Calculated properties

Crystal & Theory & Remark & Result \\
\hline
tantalum titanium bismuth oxide glass (Ti/(Ta+Ti+Bi) = 0.28, Bi/(Ta+Ti+Bi) = 0.15) & r²SCAN+rVV10 & a learned potential made the glass & density (d) 6.937 g/cc; Young's modulus of elasticity 85.2 GPa; mean coordination of the cations 5.55; average nearest-neighbor bond length 2.004 Å; ΔE$_f$ -2.91 eV/atom \\
amorphous W50B26Ta24 & r²SCAN & a learned potential made the glass & density (d) 16.20 g/cc; ΔE$_f$ 0.0239 eV/atom \\
Ge–Si–S glass (36 at.% Ge, 19 at.% Si and 45 at.% S) & a learned potential & - & mass per unit volume 2.755 g/cc; number density n 36.14 atoms/nm³; ⟨r⟩ 3.065 \\
non-crystalline Fe–Si–B (67 at.% Fe, 10 at.% Si and 23 at.% B) & r²SCAN & a learned potential made the glass & density (d) 6.911 g/cc; ⟨CN⟩ 11.9; average nearest-neighbor bond length 2.440 Å; ΔE$_f$ -0.0494 eV/atom \\
HfSiAlON glass (21.8 at.% Hf, 13.7 at.% Si, 3.5 at.% Al, 30.5 at.% O and 30.5 at.% N) & r²SCAN+rVV10 & a learned potential made the glass & density (d) 7.199 g/cc; Young's modulus of elasticity 167 GPa; mean coordination of the cations 5.15; average nearest-neighbor bond length 2.003 Å; ΔE$_f$ -2.39 eV/atom \\
SiBAlYON glass (26.8 at.% Si, 4.9 at.% B, 3 at.% Al, 3 at.% Y, 46.7 at.% O and 15.6 at.% N) & r²SCAN+rVV10 & a learned potential made the glass & density (d) 2.701 g/cc; Young's modulus of elasticity 97.2 GPa; mean coordination of the cations 4.06; average nearest-neighbor bond length 1.734 Å; ΔE$_f$ -2.45 eV/atom \\
As–Se–S glass (5 at.% As, 55 at.% Se and 40 at.% S) & r²SCAN+rVV10 & a learned potential made the glass & density (d) 3.388 g/cc; Young's modulus of elasticity 10.6 GPa; ⟨CN⟩ 2.05; average nearest-neighbor bond length 2.250 Å; ΔE$_f$ 0.0909 eV/atom \\
non-crystalline Ni–Fe–B (50 at.% Ni, 12 at.% Fe and 38 at.% B) & r²SCAN & a learned potential made the glass & density (d) 7.557 g/cc; ⟨CN⟩ 11.4; average nearest-neighbor bond length 2.304 Å; ΔE$_f$ -0.117 eV/atom \\
aluminum yttrium silicon oxide glass (Y/(Al+Y+Si) = 0.36, Si/(Al+Y+Si) = 0.07) & a learned potential & - & mass per unit volume 3.819 g/cc; number density n 78.88 atoms/nm³; average cation CN 5.106 \\
amorphous As40Se45Te10S5 & r²SCAN+rVV10 & a learned potential made the glass & density (d) 4.517 g/cc; Young's modulus of elasticity 15.7 GPa; ⟨CN⟩ 2.41; average nearest-neighbor bond length 2.455 Å; ΔE$_f$ -0.0122 eV/atom \\
Ti-Zr-O glass (cation ratio Ti:Zr = 83:17) & r²SCAN+rVV10 & a learned potential made the glass & density (d) 4.314 g/cc; Young's modulus of elasticity 131 GPa; mean coordination of the cations 5.90; average nearest-neighbor bond length 1.984 Å; ΔE$_f$ -3.36 eV/atom \\
As–Te–S glass (7 at.% As, 54 at.% Te and 39 at.% S) & r²SCAN+rVV10 & a learned potential made the glass & density (d) 4.591 g/cc; Young's modulus of elasticity 16.6 GPa; ⟨CN⟩ 2.26; average nearest-neighbor bond length 2.556 Å; ΔE$_f$ 0.104 eV/atom \\